Computed values

[r2SCAN+rVV10] isolated Rh adatom on the bare TiN(100) surface (remark: the program warned about an electronic state): d_min(adatom–N) at the saddle point of the lowest-energy hopping path = 2.29 angstrom, height h at the TS of the most favorable hop, above the top atom of the clean surface = 1.67 angstrom, net Bader charge at the saddle point of the lowest-energy hopping path = -0.27 e, magnitude of the adatom's Hirshfeld magnetic moment (spin only) at the easiest hop's transition state = 0.00 μB
[r2SCAN+rVV10] isolated Cu adatom on the bare AlN(10-10) surface: d_min(adatom–N) at the saddle point of the lowest-energy hopping path = 2.27 angstrom, height h at the TS of the most favorable hop, above the top atom of the clean surface = 1.30 angstrom, net Bader charge at the saddle point of the lowest-energy hopping path = 0.01 e, magnitude of the adatom's Hirshfeld magnetic moment (spin only) at the easiest hop's transition state = 0.37 μB